Simulation summary

bare W(110) slab, HfCl4 adsorbed on a full inhibitor layer of 2,2,6,6-tetramethyl-3,5-heptanedione (enol) (bound by Hthd → C11H19O2* + ½ H2; 1.3 per nm²), surface cell area 1.48 nm² | transition-state theory on rev-vdW-DF2//r2SCAN+rVV10 (remark: not checked against measurements; it binds more strongly between the inhibitors; rates may be too high at low temperature; with estimated vibrations) | lg(k$_{des}$/s⁻¹), molecular desorption, T = 150 °C: 12.3
amorphous SiO$_{2}$ film surface with an areal OH density of 4.1/nm², inhibitor layer of imidazole (bound by imidazole → imidazole*), 1.45 nm² periodic slab, molecular surface concentration 0.7 nm⁻² | transition-state theory on r2SCAN+rVV10 (remark: this method missed its lab check on layers' densities and losses; one patch of a glass that a learned potential made; the slab has a lower form; this layer may not form) | lg(k$_{des}$/s⁻¹), molecular desorption, T = 150 °C: 2.6 | lg(k$_{des}$/s⁻¹), molecular desorption, T = 250 °C: 5.3 | lg(k$_{des}$/s⁻¹), molecular desorption, T = 350 °C: 7.2 | lg(k$_{des}$/s⁻¹), molecular desorption, T = 450 °C: 8.5
bare Ru(0001) slab, dicarbonyl(cyclopentadienyl)(ethyl)ruthenium adsorbed on a full inhibitor layer of butanethiol (bound by BuSH → C4H9S* + ½ H2; 5.7 per nm²), less one molecule per cell,, surface cell area 1.57 nm² | transition-state theory on rev-vdW-DF2//r2SCAN+rVV10 (remark: not checked against measurements; with estimated vibrations) | lg(k$_{des}$/s⁻¹), molecular desorption, T = 150 °C: 12.9
amorphous Al$_{2}$O$_{3}$ substrate (OH density 7.2/nm²) after the Mo(NtBu)2(NMe2)2 precursor chemisorbs on O-H* and loses one amido ligand as dimethylamine to leave O-Mo(NtBu)2(NMe2)*, H2 adsorbed, surface cell area 2.22 nm² | transition-state theory on HSE06-D3(BJ)//r2SCAN+rVV10 (remark: not checked against measurements; one patch of a glass that a learned potential made; the precursor's own reaction is doubtful; the slab has a lower form) | lg(k$_{des}$/s⁻¹), molecular desorption, T = 150 °C: 12.9 | lg(k$_{des}$/s⁻¹), molecular desorption, T = 250 °C: 12.9 | lg(k$_{des}$/s⁻¹), molecular desorption, T = 350 °C: 12.9 | lg(k$_{des}$/s⁻¹), molecular desorption, T = 450 °C: 12.9
amorphous Si3N4 with 4.3 NH2 and 4.3 NH per nm², carrying the product of Mo(PhEt)2 → Mo(PhEt)* + PhEt, H2 adsorbed, surface cell area 1.16 nm² | transition-state theory on optB88-vdW//r2SCAN+rVV10 (remark: not checked against measurements; one patch of a glass that a learned potential made; the precursor's own reaction is doubtful; the slab has a lower form) | lg(k$_{des}$/s⁻¹), molecular desorption, T = 150 °C: 12.6 | lg(k$_{des}$/s⁻¹), molecular desorption, T = 250 °C: 12.7 | lg(k$_{des}$/s⁻¹), molecular desorption, T = 350 °C: 12.8 | lg(k$_{des}$/s⁻¹), molecular desorption, T = 450 °C: 12.8